DFT results

MnNb2O6 (space group P42/mnm), on the lattice of CuNb2O6 by HSE12 → calculated energy gap 2.71 eV
HfNb3In2 (space group No. 1), biaxially strained by -1% in the (001) plane by DFT-HSE06 → mean atomic volume 19.4 A^3/atom
zinc tin antimonide (space group No. 122), +1.5% uniaxial deformation along [100] by DFT-r2SCAN → mean atomic volume 31.7 A^3/atom
WMo2S6 (space group No. 187) by rev-vdW-DF2 → ΔHf -1.01 eV/atom
Ti2Ru3IrCo2 (space group No. 25) by SevenNet-0 (machine-learned potential) (remark: doubtful: it relaxed to a cell whose proportions differ from the given one's by over 8%; without LO-TO splitting) → highest-frequency Γ mode without LO–TO splitting 244 cm⁻¹
In2AsPS6 (space group No. 47) by optPBE-vdW → mean atomic volume 26.2 A^3/atom
PuPt2Si2 (space group No. 129), biaxially strained by +0.5% in the (001) plane by DFT-r2SCAN (remark: not the ground state) → calculated energy gap 0.00 eV
Rb2CdGeO4 (space group I-4) by DFT-PBEsol → bulk modulus K 52 GPa
CuGaSeS (space group No. 81) by PET-MAD-S 1.6 (machine-learned potential) → elastic stiffness constant C44 43.10 GPa, Poisson's ratio from the Hill-averaged bulk and shear moduli 0.307, polycrystalline P-wave velocity 4.726 km s⁻¹, transverse sound velocity vt of the polycrystalline aggregate 2.495 km s⁻¹, Debye temperature from elastic constants 304.9 K
V2CrRu9 (space group P4/mmm) by PBEsol+DMFT → largest long-lived d-shell local moment in the paramagnetic state 0.443 Bohr magnetons, largest instantaneous d-shell magnetic moment 2.121 Bohr magnetons, mass enhancement m*/m 1.252
Na4Li4HfTiO8 (space group No. 2) by SCAN (remark: doubtful) → CBM effective mass 2.19 m₀
Pb2HgS2Cl2 (space group No. 12), biaxially strained by +2% in the (001) plane by DFT-r2SCAN → mean atomic volume 30.6 A^3/atom